| formula | system | method | minimum adsorbate–surface C–Ru distance [Å] | minimum adsorbate–surface O–Ru distance [Å] | carbon–hydrogen bond length in the adsorbate [Å] | carbon–oxygen bond length in the adsorbate [Å] |
|---|---|---|---|---|---|---|
| HCHO adsorbed on Ru(0001) precovered with 5.9 CH3 per nm² | 1.02 nm² cell | rev-vdW-DF2 | 2.14 | 2.10 | 1.10 | 1.42 |